First-principles data

r2SCAN gives Sc6Ge2Te3Se (C2/m) (remark: metallic, and in good metals electrons carry most of the heat) a bulk over shear modulus of 1.54, a longitudinal sound speed of 5.13 km/s, a transverse sound speed of 3.03 km/s, a mean sound speed of 3.36 km/s, a Debye temperature of 350 K and a minimum lattice thermal conductivity of 0.77 W/(m K).